DFT results

When Ir4In3Pb3 in P2/c (SL with (m, n) = (2, 2)) is calculated with PET-OMAD-S (machine-learned potential), the volume per atom is 20.5 Å3/atom.
We ran WC on FePtNiCu in I-4m2 (remark: doubtful: it includes the strain energy of another functional's geometry) and found that its ΔH_f is -0.13 eV per atom.
We ran r²SCAN on Na2SrCaSb2 in P-4m2 (2 + 2 superlattice) and found that its ΔH_f is -0.96 eV per atom.
When HfTiIr in Imma is calculated with PET-OMat-S (machine-learned potential), the volume per atom is 17.4 Å3/atom.
When ordered CoVSe1.5S1.5 in P-1 (SL with (m, n) = (2, 2)) is calculated with r²SCAN, the DOS near E_F (about ±0.4 eV) is 0.511 states/eV per atom.
When IrGe in P63/mmc is calculated with PET-OMat-S (machine-learned potential), the bulk modulus B_0 is 183 GPa.
When Mg2CoCd3 in R-3m is calculated with PBEsol+DMFT, the max. long-lived d moment (PM state) is 0.565 μ_B, the maximum short-time (τ = 0) d-shell moment is 1.403 μ_B and the m*/m_band is 1.689.
When Ac2H2ClFI2 in R3m (SL with (m, n) = (2, 2)) is calculated with PET-MAD-S 1.6+D3(BJ) (machine-learned potential), the volume per atom is 24.8 Å3/atom.
We ran MACE-MPA-0 (machine-learned potential) on TaTiCo2 in Pmmm (SL with (m, n) = (3, 3)) and found that its volume per atom is 13.8 Å3/atom.
When TaRh in P4/mmm is calculated with SevenNet-l3i5 (machine-learned potential), the modulus of rigidity (Hill average) is 40.22 GPa, the Young's modulus (Voigt–Reuss–Hill average) is 114.3 GPa, the second-order elastic constant C11 is 274.9 GPa, the second-order elastic constant C12 is 222.2 GPa, the second-order elastic constant C13 is 224.9 GPa and the second-order elastic constant C33 is 297.4 GPa.
We ran TASK on CsPbAs in R3m and found that its electron effective mass is 0.28 m_0.
When ordered CuAl0.5Ga0.5O2 in P-6m2 (SL with (m, n) = (2, 2)) is calculated with HSE06, the volume per atom is 10.5 Å3/atom.